Calculated properties

Task: estimate the DFT-r2SCAN result for orthorhombic Ba3O(CO4) [#62].
Answer: volume 15.9 Å³ per atom

Task: estimate the DFT-r2SCAN result for TaIr3Sn5 [P3m1].
Answer: volume 20.9 Å³ per atom